Computed values

We ran WC on Mg3GeO (Pm-3m) and found that its lowest optical phonon at the zone centre (negative if imaginary) is 150.9 cm⁻¹.

When tetragonal Ag3Au2 (I4/mmm) (external pressure of 3 GPa) is calculated with EAM (force field), the lowest optical phonon at the zone centre (negative if imaginary) is 78.13 cm⁻¹.

When tetragonal NiRhY2 (P4/mmm) is calculated with DFT (r2SCAN), the lowest optical phonon at the zone centre (negative if imaginary) is 85.03 cm⁻¹.

We ran PET-OMat-S (machine-learned potential) on monoclinic Ag4AuSn (C2/m) and found that its lowest optical phonon at the zone centre (negative if imaginary) is 48.26 cm⁻¹.